[r²SCAN+rVV10] free-standing (10-11) film of 8 cation layers cut from hexagonal (P-3m1) La2O3, indexed on a 3.9 × 3.9 × 6.1 Å cell, bare (remark: not checked against measurements): mean bond length in cation layer 1 (counted from the surface, mean of both faces) = 2.367 Å, mean bond length in cation layer 2 (counted from the surface, mean of both faces) = 2.453 Å, mean bond length in cation layer 3 (counted from the surface, mean of both faces) = 2.434 Å, mean bond length in cation layer 4 (counted from the surface, mean of both faces) = 2.452 Å
[DFT (PBEsol)] Ti at the Σ7 symmetric tilt GB with (321) boundary plane and [-111] rotation axis in fcc Ir, one solute atom per 0.83 nm² (remark: only its sign in r2SCAN was checked against measurements): Rice-Wang change in the work of separation per solute atom (negative if embrittling) (solute at its most stable site on either fracture surface) = -0.33 eV
[PBEsol ΔSCF on r²SCAN+rVV10 geometries] bare monoclinic ZrO2(-111), Cl atom (bonded to 2 Zr of the surface) of reacted SiHCl3 (split into Cl2HSi (on O and Zr) and Cl (on Zr)), coverage 0.75 per nm² (remark: its lab check passed, but had no case like this; other products may be lower): core-level Cl 2p3/2 binding energy (from the vacuum level of the adsorbate-free surface, calibrated to one measured line) = 203.40 eV
[RPBE] interstitial F at the coincidence interface of Si-terminated CoSi2(111) with β-Si3N4(0001), one solute atom per 0.49 nm², matched at 4:1 surface cells, rotated by 0°, Si3N4 strained by -1.2% and -1.2% (remark: the same calculation in r2SCAN missed its lab check; an idealized interface, with no sites tried inside the Si3N4; the fracture surfaces are metastable; includes a transfer of charge that parted faces wouldn't have): Rice-Wang change in the work of separation per solute atom (negative if embrittling) (solute on the Si3N4 fracture surface) = -2.19 eV
[r²SCAN+rVV10 with HSE06 band edges] As2Se3 in C2/m, Ru_i center (remark: a lower state may be missing; less sure for a partly filled d or f shell; a charge may not be stable; the guest may have taken a host atom's site; this method missed its lab check): transition level above valence band (+3/+2) = 0.05 eV, transition level below conduction band (+3/+2) = 1.01 eV
[HSE06 hybrid DFT] monoclinic HfO2 in P21/c, Mn_Hf center, charge 0, spin 3/2, about C1 symmetry, nucleus: Hf with 7 O at 2.05 to 2.27 Å, 3.29 Å from the atom with the most spin (remark: hardly checked against measurements for such a metal; the isotropic part lacks core polarization): principal ¹⁷⁷Hf hyperfine value (smallest in size) = 4.11 MHz, principal ¹⁷⁷Hf hyperfine value (middle in size) = 4.49 MHz, principal ¹⁷⁷Hf hyperfine value (largest in size) = 5.26 MHz
[harmonic free energies on RPBE//rev-vdW-DF2] platinum (111) surface with adsorbed NH3, 1.29 nm² cell (remark: rough, and ignores reactions): equilibrium coverage (200 °C, under 10 Pa of NH3) = 0.0 per nm², equilibrium coverage (300 °C, under 10 Pa of NH3) = 0.0 per nm², equilibrium coverage (400 °C, under 10 Pa of NH3) = 0.0 per nm²
[HSE06 (partly with r²SCAN force constants) + T-matrix and Boltzmann transport] zinc-blende GaP in F-43m, C_Ga center, charge -1, C relaxed off the site, no free-carrier scattering (remark: the same calculation in r2SCAN missed its lab check on dopants that give free carriers; the defect's scattering is probably a little low; from a small supercell, whose images affect the defect strongly): threshold defect concentration (lowering the lattice thermal conductivity at 300 K by 10%) = 3.4e+18 cm⁻³, threshold defect concentration (lowering the lattice thermal conductivity at 300 K by 50%) = 4.7e+19 cm⁻³